Compound; Case; Functional; Remark; IR intensity per cell with the field normal to the surface [km/mol]
hydroxylated (101) face of α-cristobalite SiO2 with 4.9 OH nm⁻² present as single silanols; "band of the Si-O stretch of OH bonded to Si (mixed with the bend of OH bonded to Si; motion of the slab's own bonds; the lower in wavenumber of 2 such; 2 modes per cell) at the reacting site after the step Ru(chd)(CO)3 → Ru(chd)(CO)2* + CO (chd = 1,3-cyclohexadiene), slab model with a cell area of 1.6 nm²"; rev-vdW-DF2; "not checked against measurements; the product may have lower forms"; 120